Calculated properties

[rVV10] HfSnSe2Te2 [P3m1]: density of states within about 0.2 eV of the Fermi level = 0.285 states/eV per atom, shear modulus (Hill average) = 12.48 GPa, Young's modulus (Hill average) = 32.88 GPa, elastic constant C11 = 71.71 GPa, elastic constant C12 = 27.90 GPa, elastic constant C13 = 15.04 GPa
[GGA-PBEsol] TiCoSi [P4/nmm, no. 129], at 10 GPa: density of states within about 0.2 eV of the Fermi level = 0.806 states/eV per atom